r2SCAN meta-GGA gives BH4Tl in P63mc a density of 4.65 g/cm³, an energy above competing phases of 16 meV/atom and a cohesive energy of 3.01 eV/atom.
r2SCAN+rVV10 gives CsI4Tl3 in Pm-3m a density of 5.69 g/cm³, an energy above competing phases of 58 meV/atom and a cohesive energy of 2.64 eV/atom.
r2SCAN meta-GGA gives MgRh2Ti in Fm-3m a density of 7.97 g/cm³, an energy above competing phases of 10 meV/atom, a cohesive energy of 5.15 eV/atom and a states at Fermi level of 0.14 per eV per atom.
r2SCAN meta-GGA predicts that Ni2YZn in Fm-3m has a share of sunlight that a flat surface absorbs of 33 %, a plasmonic quality −ε1/ε2 at 633 nm of 0.31, a reflectance at 633 nm of 56 %, a transmittance of daylight through a film 10 nm thick of 27 %, a contrast of the reflectance between polarisations at 633 nm of 0 points and a mean ε2 of the transitions between bands from 800 to 2500 nm of 19.7.
r2SCAN meta-GGA predicts that BrClZn in Pna21 has an electronic permittivity by r2SCAN of 3.06.
DFT (PBEsol) gives Li2MgPt4Zn in P4/mmm a resistivity at 300 K of a square wire 8 nm wide of 15.9 μΩ cm.
r2SCAN, from the optical spectrum predicts that InSeTh in P4/nmm (wavelength: 633, thickness: 10) has a plasma energy of the free electrons of 4.12 eV.
r2SCAN meta-GGA gives Hg6TlTm in P-6m2 a density of 13.33 g/cm³, an energy above competing phases of 44 meV/atom and a states at Fermi level of 0.43 per eV per atom.
r2SCAN meta-GGA gives GeO4Ti in Pnc2 a net moment of 0.00 μB/atom.
HSE06 hybrid DFT gives Ba2BiO6V in Cmc21 a calculated band gap of 4.03 eV.
DFT (PBEsol) predicts that BiLiSb2 in P-3m1 has a density of 7.32 g/cm³ and a states at Fermi level of 0.44 per eV per atom.
r2SCAN meta-GGA gives Sr2SmTaO6 in P21/c a density of 6.89 g/cm³ and an energy above competing phases of -21 meV/atom.
the learned potential PET-MAD, at its own relaxed structure and not DFT's predicts that IrSnSr in P-62m has a volume in a learned potential, at its own relaxed structure of 23.21 Å³ per atom, a formation energy in a learned potential, at its own relaxed structures of -0.503 eV per atom and an energy above rivals in a learned potential, at its own relaxed structures of 100 meV per atom.
HSE06 hybrid DFT predicts that defect chalcopyrite Ga2HgTe4 in I-4 has a calculated band gap of 1.53 eV.
r2SCAN meta-GGA predicts that NiPt2Sn3Zn3 in I-4m2 has a mean absorption of a small sphere in water from 700 to 1350 nm of 2.2 μm² per μm³ and a mean absorption of a small sphere in water from 400 to 700 nm of 25.4 μm² per μm³.
HSE06 hybrid DFT predicts that BrIN2Zr2 in Pmm2 has a calculated band gap of 2.32 eV.